adatom-bearing Ir(111), reaction Ir* + Hhfac(g) → Ir(hfac)(g) + 0.5 H2(g) at the added Ir atom (originally bonded to 3 Ir), A = 1.59 nm² per surface cell
functional: RPBE//r2SCAN+rVV10
remark: not checked against measurements; its electronic state is in doubt
overall reaction energy per atom removed: 3.01 eV

ZnF2(110), reaction Zn* + 2 F* + NH3(g) → Zn vacancy + ZnF2(NH3)(g) at a top Zn atom (originally bonded to 5 F), A = 1.65 nm² per surface cell
functional: RPBE//r2SCAN+rVV10
remark: not checked against measurements
overall reaction energy per atom removed: 1.16 eV

fluorinated In2O3(111) surface of the bixbyite phase at a F coverage of 3.4 nm⁻², reaction In* + 3 F* + HCOOH(g) → In vacancy + InF2(HCOO)(g) + HF(g) at a top In atom (originally bonded to 3 O and 3 F), A = 1.78 nm² per surface cell
functional: r2SCAN+rVV10
remark: this method missed its lab check on which materials etch
overall reaction energy per atom removed: 6.01 eV

SnF4(001), reaction Sn* + 4 F* + 4 CH4(g) → Sn vacancy + Sn(CH3)4(g) + 4 HF(g) at a top Sn atom (originally bonded to 6 F), 1.65 nm² cell
functional: HSE06-D3(BJ)//r2SCAN+rVV10
remark: r2SCAN+rVV10 missed its lab check on which materials etch
overall reaction energy per atom removed: 6.75 eV

HfF4(100), reaction Hf* + 4 F* + 4 Hacac(g) → Hf vacancy + Hf(acac)4(g) + 4 HF(g) at a top Hf atom (originally bonded to 6 F), A = 1.52 nm² per surface cell
functional: HSE06-D3(BJ)//r2SCAN+rVV10
remark: r2SCAN+rVV10 missed its lab check on which materials etch
overall reaction energy per atom removed: 3.29 eV

bare amorphous HfO2, reaction Hf* + 4 CH3OH(g) → Hf vacancy holding 4 H + Hf(OCH3)4(g) at a top Hf atom (originally bonded to 5 O), 1.19 nm² cell
functional: rev-vdW-DF2//r2SCAN+rVV10
remark: r2SCAN+rVV10 missed its lab check on which materials etch; one patch of a glass that a learned potential made
overall reaction energy per atom removed: -1.96 eV

non-crystalline HfF4, reaction Hf* + 4 F* + TMEDA(g) → Hf vacancy + HfF4(TMEDA)(g) (TMEDA = tetramethylethylenediamine) at a top Hf atom (originally bonded to 6 F), A = 1.39 nm² per surface cell
functional: ωB97M-V//r2SCAN+rVV10
remark: not checked against measurements; one site of one small amorphous model
overall reaction energy per atom removed: 0.86 eV

bulk solid InF3 (space group R-3c), etch reaction InF3(s) + Hacac(g) → InF2(acac)(g) + HF(g)
functional: RPBE//r2SCAN+rVV10
remark: only r2SCAN+rVV10 has a lab check's verdict
overall reaction energy per atom removed: 1.32 eV

MgF2(110), reaction Mg* + 2 F* + HBr(g) → Mg vacancy + MgFBr(g) + HF(g) at a top Mg atom (originally bonded to 5 F), A = 1.58 nm² per surface cell
functional: ωB97M-V//r2SCAN+rVV10
remark: r2SCAN+rVV10 missed its lab check on which materials etch
overall reaction energy per atom removed: 5.64 eV

fivefold-coordinated site on the α-AlF3 (01-12) surface, reaction Al* + 3 F* + 3 H(Me2amd)(g) → Al vacancy + Al(Me2amd)3(g) + 3 HF(g) (Me2amd = N,N'-dimethylacetamidinate) at a top Al atom (originally bonded to 5 F), A = 1.92 nm² per surface cell
functional: rev-vdW-DF2//r2SCAN+rVV10
remark: r2SCAN+rVV10 missed its lab check on which materials etch
overall reaction energy per atom removed: 5.68 eV

fivefold site of ScF3(100), reaction Sc* + 3 F* + Si(CH3)3(OCH3)(g) → Sc vacancy + ScF2(OCH3)(g) + SiF(CH3)3(g) at a top Sc atom (originally bonded to 5 F), A = 1.62 nm² per surface cell
functional: RPBE//r2SCAN+rVV10
remark: r2SCAN+rVV10 missed its lab check on which materials etch; the vacancy's form may be peculiar to r2SCAN+rVV10
overall reaction energy per atom removed: 4.54 eV

β-ZrF4 (100) surface, reaction Zr* + 4 F* + HCOOH(g) → Zr vacancy + ZrF3(HCOO)(g) + HF(g) at a top Zr atom (originally bonded to 6 F), A = 1.54 nm² per surface cell
functional: HSE06-D3(BJ)//r2SCAN+rVV10
remark: r2SCAN+rVV10 missed its lab check on which materials etch
overall reaction energy per atom removed: 3.33 eV

bulk solid YF3 (space group Pnma), etch reaction YF3(s) + NH3(g) → YF3(NH3)(g)
functional: HSE06-D3(BJ)//r2SCAN+rVV10
remark: only r2SCAN+rVV10 has a lab check's verdict
overall reaction energy per atom removed: 3.16 eV

bulk solid CdF2 (space group Fm-3m), etch reaction CdF2(s) + CH3COOH(g) → CdF(CH3COO)(g) + HF(g)
functional: rev-vdW-DF2//r2SCAN+rVV10
remark: only r2SCAN+rVV10 has a lab check's verdict
overall reaction energy per atom removed: 2.25 eV

bulk solid AgCl (space group Fm-3m), etch reaction AgCl(s) + CH4(g) → Ag(CH3)(g) + HCl(g)
functional: ωB97M-V//r2SCAN+rVV10
remark: only r2SCAN+rVV10 has a lab check's verdict
overall reaction energy per atom removed: 4.01 eV

F-terminated α-Al2O3(0001) (15.3 F/nm²), reaction Al* + 3 F* + Hacnac(g) → Al vacancy + AlF2(acnac)(g) + HF(g) (acnac = 4-iminopent-2-en-2-olate) at a top Al atom (originally bonded to 3 O and 3 F), A = 1.37 nm² per surface cell
functional: rev-vdW-DF2//r2SCAN+rVV10
remark: r2SCAN+rVV10 missed its lab check on which materials etch
overall reaction energy per atom removed: 3.06 eV

bulk solid LiF (space group Fm-3m), etch reaction LiF(s) + Hacac(g) → Li(acac)(g) + HF(g)
functional: rev-vdW-DF2//r2SCAN+rVV10
remark: only r2SCAN+rVV10 has a lab check's verdict
overall reaction energy per atom removed: 2.11 eV

clean wurtzite ZnO(10-10) surface, reaction Zn* + 2 HCl(g) + NMe3(g) → Zn vacancy holding 2 H + ZnCl2(NMe3)(g) at a top Zn atom (originally bonded to 3 O), A = 1.34 nm² per surface cell
functional: rev-vdW-DF2//r2SCAN+rVV10
remark: not checked against measurements
overall reaction energy per atom removed: -2.21 eV

MgCl2(10-14), reaction Mg* + 2 Cl* + 2 Hacac(g) → Mg vacancy + Mg(acac)2(g) + 2 HCl(g) at a top Mg atom (originally bonded to 5 Cl), 1.56 nm² cell
functional: rev-vdW-DF2//r2SCAN+rVV10
remark: r2SCAN+rVV10 missed its lab check on which materials etch
overall reaction energy per atom removed: 2.00 eV

CoCl2(10-14), reaction Co* + 2 Cl* + 2 PEt3(g) → Co vacancy + CoCl2(PEt3)2(g) at a top Co atom (originally bonded to 5 Cl), A = 1.49 nm² per surface cell
functional: ωB97M-V//r2SCAN+rVV10
remark: not checked against measurements; another spin state is close in energy
overall reaction energy per atom removed: 0.27 eV

surface-fluorinated β-Ga2O3(010), 11.6 F nm⁻², reaction Ga* + 3 F* + 2 NMe3(g) → Ga vacancy + GaF3(NMe3)2(g) at a top Ga atom (originally bonded to 3 F and 2 O), A = 1.37 nm² per surface cell
functional: r2SCAN+rVV10
remark: not checked against measurements; the surface is metastable, as it has a lower form
overall reaction energy per atom removed: 1.77 eV

bulk solid MnCl2 (space group R-3m), etch reaction MnCl2(s) + Hacac(g) → MnCl(acac)(g) + HCl(g)
functional: HSE06-D3(BJ)//r2SCAN+rVV10
remark: only r2SCAN+rVV10 has a lab check's verdict
overall reaction energy per atom removed: 2.28 eV

fivefold site of GaF3(01-12), reaction Ga* + 3 F* + NH3(g) → Ga vacancy + GaF3(NH3)(g) at a top Ga atom (originally bonded to 5 F), A = 2.01 nm² per surface cell
functional: r2SCAN+rVV10
remark: not checked against measurements
overall reaction energy per atom removed: 3.02 eV

amorphous HfOF2, reaction Hf* + 4 F* + 4 Hhfac(g) → Hf vacancy + Hf(hfac)4(g) + 4 HF(g) at a top Hf atom (originally bonded to 6 F), 1.39 nm² cell
functional: HSE06-D3(BJ)//r2SCAN+rVV10
remark: r2SCAN+rVV10 missed its lab check on which materials etch; one site of one small amorphous model
overall reaction energy per atom removed: 2.02 eV